Calculations on a free-standing 2D crystal of Mo3Se5Te with PBEsol (remark: doubtful: the cell and its end members may not have kept one structure) yield an E_mix (reference: MoTe2 and MoSe2 sheets of the same type) of 5.940 meV per atom.